HfNiAuAl [P$\bar{3}$m1] / GGA-PBEsol (remark: without LO-TO splitting) / ω$_{max}$(Γ): 331 cm⁻¹
BaCuGe$_{3}$ [I4mm] / PET-OMat-S (machine-learned potential) (remark: without LO-TO splitting) / ω$_{max}$(Γ): 194 cm⁻¹
Ru$_{4}$FeGa$_{5}$ [P4/mmm] / GGA-PBEsol (remark: without LO-TO splitting) / ω$_{max}$(Γ): 236 cm⁻¹
HfNbAg [P4/nmm] / GGA-PBEsol (remark: without LO-TO splitting) / ω$_{max}$(Γ): 234 cm⁻¹
NiAgCu$_{2}$ [R$\bar{3}$m] / GGA-PBEsol (remark: without LO-TO splitting) / ω$_{max}$(Γ): 276 cm⁻¹
ScAgGe [P$\bar{6}$m2] / GGA-PBEsol (remark: without LO-TO splitting) / ω$_{max}$(Γ): 249 cm⁻¹
Hf$_{5}$TaFe$_{4}$ [P4/mmm] / r²SCAN (remark: without LO-TO splitting) / ω$_{max}$(Γ): 255 cm⁻¹
FeIr$_{2}$Pd [R$\bar{3}$m] / GGA-PBEsol (remark: without LO-TO splitting) / ω$_{max}$(Γ): 311 cm⁻¹
V$_{4}$GaGe [P4/mmm] / GGA-PBEsol (remark: without LO-TO splitting) / ω$_{max}$(Γ): 333 cm⁻¹
HfIrCuAl [F-43m] / GGA-PBEsol (remark: without LO-TO splitting) / ω$_{max}$(Γ): 261 cm⁻¹
Cs$_{2}$NH$_{5}$ [Cm] / BLYP+D3(BJ) (remark: doubtful: it relaxed to a cell whose proportions differ from the given one's by over 8%; without LO-TO splitting) / ω$_{max}$(Γ): 3154 cm⁻¹
ordered BaSn$_{0.5}$Ge$_{0.5}$ [Amm2] / GGA-PBEsol (remark: without LO-TO splitting) / ω$_{max}$(Γ): 166 cm⁻¹
Hf$_{4}$GeC$_{2}$P [P$\bar{6}$m2] / GGA-PBEsol (remark: without LO-TO splitting) / ω$_{max}$(Γ): 565 cm⁻¹
Ga$_{2}$GeTe [I$\bar{4}$2d] / PET-MAD-S 1.6 (machine-learned potential) (remark: without LO-TO splitting) / ω$_{max}$(Γ): 295 cm⁻¹
Ni$_{2}$AuIn [P6mm] / PET-OMat-S (machine-learned potential) (remark: without LO-TO splitting) / ω$_{max}$(Γ): 252 cm⁻¹
La$_{5}$Au [P4/mmm] / SevenNet-0 (machine-learned potential) (remark: without LO-TO splitting) / ω$_{max}$(Γ): 85 cm⁻¹